Computed values

Task: estimate the r2SCAN+rVV10 result for C substituting for Al in RuAl2 [Fddd] (1 in 32).
Answer: substitution energy 4.67 eV

Q: What does optB88-vdW give for a Cs dopant on a K site (CsK) (site 3 of 3) in ordered K1.5Na0.5ZnSn [Pm, #6] (1 out of 12) (remark: doubtful: it includes the strain energy of another functional's geometry)?
A: The substitution energy is 0.03 eV.

Q: What does DFT (r2SCAN) give for Sn substituting for Al (site 1 of 2) in Ba2Al3 [P-1] (1 in 18)?
A: The substitution energy is -0.63 eV.

Task: estimate the PET-OMAD-S (machine-learned potential) result for a Pb dopant on an Al site (PbAl) in Al1 Au1 Ti1 [I4mm, #107] (1 out of 9).
Answer: substitution energy 1.79 eV